Formula & Symmetry & System & Functional & Remark & Adsorption energy per H atom (against ½ H2, negative if bound, without zero-point energy) [eV] \\
\hline
IrAl & Pm$\bar{3}$m, No. 221 & free-standing (110) slab, 1.06 nm thick,, 5 layers of atoms, upper face decorated with ordered hydrogen adatoms at an areal density of 7.9 nm⁻² & r²SCAN & not checked against measurements & -0.71 \\